Formula; Space group; Case; Functional; Minimum Co–Ge interatomic distance in charge state 0 [Å]; Co off-site displacement, q = 0 [Å]; Minimum Co–Ge interatomic distance in charge state -1 [Å]; Co off-site displacement, q = -1 [Å]; Minimum Co–Ge interatomic distance in charge state -2 [Å]; Co off-site displacement, q = -2 [Å]
zinc-blende Ge0.5Si0.5; F-43m; point defect Co_Si; HSE06; 2.38; 0.03; 2.35; 0.04; 2.33; 0.05